NaCu₃O₄ (#223); r²SCAN+U; density 5.78 g/cm³; energy above competing phases 64 meV/atom; states at Fermi level 0.19 per eV per atom
CsY₂₁B₂₈Cl₁₄ (#147); r²SCAN+rVV10; density 3.94 g/cm³; energy above competing phases 52 meV/atom; cohesive energy 5.71 eV/atom; states at Fermi level 0.33 per eV per atom